First-principles data

Formula; Functional; Remark; Substitutional sulfur energy relative to the most stable sulfur state there [eV]; ΔE(S_Ir–V_Ir) vs. the lowest-energy S configuration there [eV]
migration of S along a Σ3 [1-10](111) symmetric tilt grain boundary in fcc-Ir; r2SCAN; this method missed its lab check; 0.00; 0.32